With HSE06 hybrid DFT, we obtain for C6H18FeHgN4Sb2Se5 [P-1] a theoretical band gap energy Eg of the free-standing monolayer of 2.11 eV.